{"compound": "Mn2SSe", "space_group": "C2/m", "system": "+1.6% uniaxial strain along [001]", "method": "LDA", "remark": "doubtful", "average electron effective mass [mₑ]": 0.80}
{"compound": "orthorhombic ScPb₂NbO₆", "space_group": "#25", "system": "uniaxial strain ∥ [010]: +1.6%, transverse dimensions constant", "method": "LDA", "ΔE vs. the undeformed cell [meV/atom]": 2.783, "uniaxial stress (tension positive) [GPa]": 4.077}